Computed values

Formula  System  Method  Remark  Result
bare Rh(111)  ordered monolayer of the amine C12H27N (R-NH2 → RNH2*, R = dodecyl), 4.6 molecules per nm², 2 per cell  rev-vdW-DF2  -  number of gauche bonds in the tails 0 per cell; mean number of bonds to the surface 1 per molecule; mean bond length from the molecule's N to the surface's Rh 2.16 Å
bare tetragonal SrTiO3(001), SrO-ended  ordered monolayer of the carboxylic acid C19H38O2 (R-COOH → RCOO* + H*, R = octadecyl, H* on a surface anion), 4.95 molecules per square nanometre, with 3 in the computational cell  rev-vdW-DF2  -  number of gauche bonds in the tails 0 per cell; mean number of bonds to the surface 3 per molecule; mean bond length from the molecule's O to the surface's Sr 2.61 Å
bare (100)-oriented copper surface  ordered monolayer of the carboxylic acid C7H5F9O2 (R-COOH → RCOO* + ½ H2, R = 1H,1H,2H,2H-perfluorohexyl), 3.16 molecules per square nanometre, with 1 in the computational cell  rev-vdW-DF2  -  number of gauche bonds in the tails 0 per cell; mean number of bonds to the surface 3 per molecule; mean bond length from the molecule's O to the surface's Cu 2.08 Å
bare (111)-oriented iridium surface  ordered monolayer of the alcohol C10H5F17O (R-OH → RO* + ½ H2, R = 1H,1H,2H,2H-perfluorodecyl), 2.24 molecules per square nanometre, with 1 in the computational cell  rev-vdW-DF2  -  number of gauche bonds in the tails 0 per cell; mean number of bonds to the surface 1 per molecule; bond length from the molecule's O to the surface's Ir 1.99 Å
bare WC(0001), ending in W  ordered monolayer of the thiol C18H38S (R-SH → RS* + ½ H2, R = octadecyl), 3.9 molecules per square nanometre, with 2 in the computational cell  rev-vdW-DF2  -  number of gauche bonds in the tails 0 per cell; mean number of bonds to the surface 3 per molecule; mean bond length from the molecule's S to the surface's W 2.51 Å
pristine (10-10) surface of wurtzite ZnO  ordered monolayer of the thiol C12H23F3S (R-SH → RS* + H*, R = 12,12,12-trifluorododecyl, H* on a surface anion), 2.98 molecules per square nanometre, with 1 in the computational cell  rev-vdW-DF2  -  number of gauche bonds in the tails 0 per cell; mean number of bonds to the surface 2 per molecule; mean bond length from the molecule's S to the surface's Zn 2.42 Å
bare rutile SnO2(110)  ordered monolayer of the alcohol C8H18O (R-OH → RO* + H*, R = octyl, H* on a surface anion), 3.11 molecules per nm², 2 per cell  rev-vdW-DF2  sensitive to the slab's thickness  number of gauche bonds in the tails 0 per cell; mean number of bonds to the surface 1 per molecule; mean bond length from the molecule's O to the surface's Sn 2.08 Å